Simulation summary

HSE gives interstitial F in a stack of monoclinic HfO2(010) between TiN(001) electrodes with 3.7 more O per nm² (10.7 Å from the electrode's outer plane at interface 1, in the monoclinic HfO2, 9.4×10¹³ per cm²) (remark: one site in one model; only one void was searched; not checked against measurements) a formation energy at the electrode's Fermi level (against F2 molecules) of -2.06 eV.